optB88-vdW//rev-vdW-DF2 gives CH3CN adsorbed on Co/Si-terminated CoSi(100) (remark: the same calculation in rev-vdW-DF2 missed its lab check on binding energies) a harmonic free energy of adsorption at 10 Pa (200 °C) of -0.04 eV, a harmonic free energy of adsorption at 10 Pa (300 °C) of 0.20 eV and a harmonic free energy of adsorption at 10 Pa (400 °C) of 0.45 eV.

rev-vdW-DF2 predicts that the reaction Mo(acac)* → Mo* + acac* on Mo(111) (acac: acetylacetonate) (remark: the barrier may be too low, as DFT didn't follow the whole path; an earlier saddle may be higher; the saddle is mainly another motion than the bond's breaking) has a Mo-C distance in the transition state (breaking bond) of 2.94 Å, a magnitude of the transition state's imaginary frequency (rigid slab) of 17 cm-1, a net Bader charge on the adsorbate in the transition state of -1.45 e and a zero-point correction to the forward barrier of -0.05 eV.